At the ωB97M-V//ωB97X-D3(BJ) level, the dissociation of CoCl⁺ into Co and Cl⁺ in the gas phase (remark: not checked against measurements; the double hybrid and the other functionals disagree) shows a D(0 K) of 8.40 eV.
At the DFT (r2SCAN) level, Ag(i) diffusion in titanium(III) nitride (No. 225) shows a Bader charge on Ag in the most stable configuration of 0.30 e, a local magnetic moment on Ag in the most stable configuration of 0.0 Bohr magnetons, a relaxation volume in the lowest-energy state of 27.4 Å3, a shortest Ag-N distance in the lowest-energy state of 2.07 angstrom and a shortest Ag-Ti distance in the lowest-energy state of 2.29 angstrom.
At the r2SCAN-D4/SMD//B3LYP-D4 level, the aqueous oxidation of the Si-H bond of Si(OSiH3)(SiH3)2-H (a cluster model of silicon's native oxide) by peracetic acid (1 M etchant, +3 explicit H2O, multi-step oxidation) (remark: this method missed its lab check) shows a largest free energy barrier at 25 °C measured from the reactants or any preceding minimum of 66.6 kJ/mol and a decadic logarithm of the Eyring–Polanyi rate per bond in s⁻¹ at 25 °C with etchant at 1 mol dm⁻³ of 1.1.
At the rev-vdW-DF2//r2SCAN+rVV10 level, (benzene)(1,3-cyclohexadiene)ruthenium adsorbed on a full inhibitor layer of acetylacetone (enol) (bound by Hacac → C5H7O2* + ½ H2; 2.5 per nm²) on clean Ru(0001) surface (1.57 nm² supercell) (remark: not checked against measurements) shows a molecular ΔE_ads (negative for binding) of -0.76 eV.